Simulation summary

Q: What does GGA-PBEsol give for VRuCu2 (space group P4/mmm)?
A: The magnetic moment is 0.02 μB/atom.

Task: estimate the vdW-DF2 result for Cd3MnS3Se (space group P4/mmm) (remark: not the ground state).
Answer: magnetic moment 0.62 μB/atom

Task: estimate the AM05 result for CoMnVS4 (space group Cm) (spins 120° spiral).
Answer: magnetic moment 0.00 μB/atom

Q: What does HLE17 give for NaAgRuCl6 (space group P312)?
A: The magnetic moment is 0.22 μB/atom.